Q: What does DD-r2SCANH give for Mg$_3$O$_{12}$Sc$_2$Si$_3$ (No. 14)?
A: The computed band gap E$_g$ is 8.56 eV.

Task: estimate the Slack's formula on r2SCAN's elastic constants result for B$_2$GeMgO$_6$ (No. 148).
Answer: Slack-model lattice thermal conductivity κ$_L$ at 300 K 25.7 W/m·K

Q: What does DFT (PBE) give for Nd3GaN (Pm-3m)?
A: The volume is 24.7 Å³ per atom.

Task: estimate the DFT (PBE) result for strontium lanthanum zinc oxide (SrLa$_2$ZnO$_5$) (No. 140).
Answer: net magnetization 0.00 μB per atom